DFT results

| Crystal | System | Functional | Upward displacement of the CuCl after 15.7 fs [Å] | Upward displacement of the CuCl after 32.33 fs [Å] | Upward displacement of the CuCl after 49.31 fs [Å] | Upward displacement of the CuCl after 70.59 fs [Å] | Upward displacement of the CuCl after 88.41 fs [Å] | Upward displacement of the CuCl after 111.53 fs [Å] |
|---|---|---|---|---|---|---|---|---|
| Cu(100), with half a layer of Cl in fourfold hollows (c(2×2)) | recoil ejection of CuCl from the surface, CuCl incl. shared ligands, outward surface-normal recoil of 6.222 eV (one trajectory), 8 Cu-Cu, 1 Cu-Cl, 3 Cl-Cu surface bonds, Cu 1.66 Å below the top atom, 1.01 nm² cell, 0 K | r2SCAN molecular dynamics | 0.53 | 1.05 | 1.52 | 2.07 | 2.51 | 3.04 |